Simulation summary

Experiment gives Cr2O3 (R-3c) an electron affinity of 3.93 eV. We ran GGA-PBEsol on the (010) surface of Cr2O3 (Immm) (3.9 Å film) (remark: not the ground state) and found that its electron affinity is 3.66 eV.
When the (311) surface of CaF2 (Fm-3m) (6.5 Å film) is calculated with HSEsol, the electron affinity is 1.50 eV.
We ran HSE06 hybrid DFT on the (110) SrMoF6 surface (I4/m) (d_slab = 8.7 Å) and found that its largest spin moment on one atom is 1.733 μB.
When Al2InB3P3Sb3 (P31m) is calculated with r2SCAN meta-GGA, the hole mass (harmonic mean over directions) is 0.263 m_e, the shear modulus (Hill average) is 59.58 GPa, the Young's modulus (Hill average) is 145.6 GPa, the energy of mixing from InBPSb and AlBPSb in the P3m1 structure is -5.459 meV/atom, the Poisson's ratio (Hill average) is 0.222 and the Vickers hardness (empirical estimate) is 8.996 GPa.
We ran r2SCAN+SOC on the (100) surface of Zr2Rh2Ag (P4/mbm) (7.5 Å film) and found that its surface energy is 1.95 J/m².
We ran GGA-PBEsol on a neutral V_Mo center in alpha-molybdenum diboride (24-site supercell, μ_Mo at the Mo-rich limit) and found that its defect formation energy is 0.41 eV.
When the (010) La2AlSi surface (Pmc2_1) (d_slab = 6.1 Å) is calculated with HISS+SOC, the work function is 3.22 eV.
In experiments on LaTiO3 (orthorhombic perovskite, Pnma), the band gap is 0.2 eV (Mott gap). We ran HSE06 hybrid DFT on lanthanum titanium trioxide (C2/m) (remark: doubtful) and found that its theoretical band gap is 0.27 eV.